Compound	Space group	Method	Refraction index	Optical anisotropy Δn	measured
beta-Ca2SiO4	P21/c	r2SCAN, of the electrons alone, at long wavelengths	1.760	0.027	refractive index = 1.715 (β (larnite), at 589 nm), size of the birefringence = 0.023 (larnite, at 589 nm)
Zr₃Y₂O₉	P1, #1	HSE06, of the electrons alone, at long wavelengths	2.051	0.027	-